crystal; space group; theory; remark; total magnetic moment per atom [Bohr magnetons per atom]
Ti3Ge7WTcF32; Cm, no. 8; r2SCAN+U+rVV10; the magnetic order is undecided; 0.07
Gd25Rh53; R3; r2SCAN; -; 2.23
CsSmP2S6; P21; r2SCAN; 4f moments left out; 0.00
Bi2MoO6; Aea2; HSE06; -; 0.00
Sc2GaN; P63/mmc; r2SCAN; -; 0.00
Ba2B2O5; Pbcn; r2SCAN; -; 0.00
Cs4NiPtAs4; Pnnm; r2SCAN; -; 0.00
Ni4GaGe3; P21/m, no. 11; r2SCAN; -; 0.00
Ba2GaGeN; P21/m, no. 11; r2SCAN+rVV10; -; 0.00
ScZrSi3Cl; Cmcm, no. 63; r2SCAN; -; 0.00
Gd4Hf3O12; R3, no. 146; r2SCAN; the magnetic order is undecided; 0.00
Ge23N32Te; R-3m, no. 166; r2SCANh; -; 0.00
RbRhS2; R-3m, no. 166; r2SCAN+rVV10; -; 0.00
IrSn2; Cmce, no. 64; r2SCAN; -; 0.00
Y2TiSb4F30; C2/m, no. 12; r2SCAN; -; 0.00
CeUSb2; Fd-3m, no. 227; r2SCAN; -; 0.96
ZnPt2O6; P42/mnm; r2SCAN; -; 0.00
SrCuZnGaS4; P31, no. 144; r2SCAN; -; 0.00
La2SiO4(SO4); I-4; r2SCAN+rVV10; -; 0.00
K3Fe6Co18GeP14; Cmm2, no. 35; r2SCAN; -; 0.00
Rb4Sr2ZrNbO7N; Pc, no. 7; r2SCAN+rVV10; -; 0.00
SrCu4As2; R-3m, no. 166; r2SCAN; -; 0.00
Y6PtTe5; P-3m1, no. 164; r2SCAN+D4; -; 0.00
TlAg8Mg16Ga7S32; P-42m, no. 111; r2SCANh; -; 0.00
Cs2Cu2TeS; Pmmn, no. 59; r2SCAN; -; 0.00
Sr2NiIrO6; P21/c; r2SCAN+U; -; 0.00
pyrochlore Y2Hf2O7; Fd-3m, no. 227; HSE06; -; 0.00
YZrRe2Os2; C2/m, no. 12; r2SCAN; -; 0.00
BaSrTaNbO7; Cm, no. 8; r2SCAN; -; 0.00
Mo6Zn3GeN2; R32, no. 155; r2SCAN; -; 0.00
MgBeC; P4/nmm, no. 129; r2SCAN+rVV10; -; 0.00
Pd8AuAl; P4/m, no. 83; r2SCAN; the magnetic order is undecided; 0.05